First-principles data

orthorhombic NaTaO3 [Pnma] was studied in r2SCAN, where its density equals 7.15 g/cm³, its energy above competing phases equals -56 meV/atom and its cohesive energy equals 6.41 eV/atom. When it is measured, the density is 7.127 g/cm³ (single crystal).
Within r2SCAN, intermetallic Mg₃Pd [P6₃/mmc] is found to have a density of 3.86 g/cm³, an energy above competing phases of 26 meV/atom, a cohesive energy of 2.70 eV/atom and a states at Fermi level of 0.45 per eV per atom.
Ti4AlSi7 [Pmm2] was studied in r2SCAN, where its density equals 4.01 g/cm³, its energy above competing phases equals -6 meV/atom, its cohesive energy equals 5.14 eV/atom and its states at Fermi level equals 0.23 per eV per atom.
Within r2SCAN, Tl2MgSnS4 [I-42m] is found to have a density of 5.50 g/cm³, an energy above competing phases of 26 meV/atom and a cohesive energy of 3.38 eV/atom.
NaBa3NbO6 [R-3c] was studied in r2SCAN, where its density equals 5.68 g/cm³, its energy above competing phases equals -51 meV/atom and its cohesive energy equals 5.71 eV/atom.
Within r2SCAN+rVV10, Sc₅AsSe₅ [C2/m] is found to have a density of 4.84 g/cm³, an energy above competing phases of -2 meV/atom, a cohesive energy of 5.34 eV/atom and a states at Fermi level of 0.33 per eV per atom.
the cesium indium arsenide Cs₆InAs₃ [P2₁/m] was studied in r2SCAN, where its density equals 4.64 g/cm³, its energy above competing phases equals -42 meV/atom and its cohesive energy equals 2.08 eV/atom.
Within r2SCAN, LiIrB [Fddd] is found to have a density of 9.49 g/cm³, an energy above competing phases of -151 meV/atom, a cohesive energy of 5.54 eV/atom and a states at Fermi level of 0.09 per eV per atom.
W3B2 [Cmmm] was studied in PBEsol, where its density equals 16.74 g/cm³, its energy above competing phases equals 24 meV/atom and its states at Fermi level equals 0.40 per eV per atom.
Within r2SCAN+rVV10, Ge₃AsTe₄ [Imm2] is found to have a density of 6.40 g/cm³, an energy above competing phases of 84 meV/atom, a cohesive energy of 3.13 eV/atom and a states at Fermi level of 0.32 per eV per atom.
Within r2SCAN, the palladium mercury phosphide Pd₅HgP [P4/mmm] is found to have a density of 11.57 g/cm³, an energy above competing phases of -32 meV/atom, a cohesive energy of 3.89 eV/atom and a states at Fermi level of 0.35 per eV per atom.
Within r2SCAN+rVV10, the lanthanum nickel sulfide La₂NiS [C2/m] is found to have a density of 6.02 g/cm³, a cohesive energy of 5.33 eV/atom and a states at Fermi level of 0.541 per eV per atom.